First-principles data

GaN, technetium dopant on a gallium site, charge +1, spin 1/2, about Cs symmetry, nucleus: Ga with 4 N at 1.93 to 1.98 Å, 3.15 Å from the atom with the most spin, mean of 4 alike by PBEsol on HSE06 geometries => quadrupole coupling eQVzz/h of ⁶⁹Ga 14.4 MHz, net spin on the atom (in its Voronoi cell) 0.004 electrons
sapphire (Al2O3), gallium dopant on an aluminum site adjacent to a gallium dopant on an aluminum site, charge +1, spin 1/2, about C1 symmetry, nucleus: Ga with 6 O at 1.87 to 2.15 Å, part of the defect, 2.15 Å from the atom with the most spin by r2SCAN on HSE06 geometries => quadrupole coupling eQVzz/h of ⁶⁹Ga 17.0 MHz, net spin on the atom (in its Voronoi cell) -0.003 electrons